Calculated properties

Si2Cl6 adsorbed on Si-terminated CoSi2(111) precovered with 2.7 Co per nm², slab area 1.12 × 10⁻¹⁴ cm² per cell / rev-vdW-DF2 / sum of net atomic Bader charges over the adsorbate: -0.11 e / change in work function due to adsorption: -0.68 eV / maximum harmonic vibrational wavenumber of the adsorbate: 576 cm⁻¹